First-principles data

| compound | space group | system | method | remark | oxygen-17 hyperfine interaction tensor eigenvalue closest to zero [MHz] | oxygen-17 hyperfine interaction tensor eigenvalue with the middle absolute value [MHz] | ¹⁷O A-tensor eigenvalue of largest magnitude [MHz] | core-polarisation term of the isotropic ¹⁷O HFCC [MHz] |
|---|---|---|---|---|---|---|---|---|
| monoclinic ZrO2 | P21/c | Ni on Zr's site, charge +2, spin 1, about C1 symmetry, nucleus: O with 1 Ni at 2.00 Å and 3 Zr at 2.19 to 2.66 Å, 2.93 Å from the atom with the most spin | HSE06 | a lower, rearranged state exists | 0.07 | -2.45 | -19.5 | 6.15 |
| monoclinic HfO2 | P21/c | Nb on Hf's site, charge 0, spin 1/2, about C1 symmetry, nucleus: O with 1 Nb at 2.16 Å and 3 Hf at 2.16 to 2.26 Å, 2.16 Å from the atom with the most spin | HSE06 | - | 4.89 | 5.76 | -5.98 | 1.57 |
| α-aluminum oxide | - | Zn-Zn pair (Zn_Al–Zn_Al), charge +1, spin 3/2, about C1 symmetry, nucleus: O with 3 Al at 1.88 to 2.01 Å and 1 Zn at 2.08 Å, 2.78 Å from the atom with the most spin | HSE06 | the ground state is unsure | 5.93 | 6.34 | -48.0 | 15.3 |
| periclase (magnesium oxide) | - | Ga incorporated on the Mg sublattice (Ga_Mg), charge 0, spin 1/2, about Oh symmetry, nucleus: O with 5 Mg at 2.06 to 2.11 Å and 1 Ga at 2.19 Å, 2.19 Å from the atom with the most spin, mean of 6 alike | HSE06 | this charge is never the stable one | -113 | -113 | -145 | 6.59 |
| alpha-quartz silica | No. 154 | Mg-S pair (Mg_Si–S_O), charge -1, spin 1/2, about C1 symmetry, nucleus: O with 2 Si at 1.61 Å, 3.45 Å from the atom with the most spin | HSE06 | - | -1.51 | -1.54 | -3.74 | 0.39 |
| ordered Hf0.5Zr0.5O2 | No. 7 | Y incorporated on the Zr sublattice (Y_Zr), polar orthorhombic phase, Hf and Zr in alternate (001) planes, charge 0, spin 1/2, about C1 symmetry, nucleus: O with 2 Hf at 2.08 to 2.12 Å and 1 Zr at 2.21 Å, 2.71 Å from the atom with the most spin | HSE06 | a lower, rearranged state exists | 0.73 | 0.99 | -25.5 | 7.38 |
| rutile titanium dioxide | - | Rh incorporated on the Ti sublattice (Rh_Ti), charge 0, spin 1/2, about C2h symmetry, nucleus: O with 1 Rh at 1.95 Å and 2 Ti at 1.98 to 1.99 Å, 1.95 Å from the atom with the most spin, mean of 2 alike | HSE06 | - | 9.18 | 10.5 | -39.5 | 13.1 |
| β-Ga2O3 | C2/m | Al on Ga's site next to Mg on Ga's site, charge +1, spin 1, on the Ga site with 6 O at a mean 2.00 Å and the Ga site with 6 O at a mean 2.00 Å, about C1 symmetry, nucleus: O with 2 Ga at 1.86 to 1.87 Å and 1 Al at 1.88 Å, 5.12 Å from the atom with the most spin | HSE06 | - | -0.23 | -0.26 | -15.1 | 4.06 |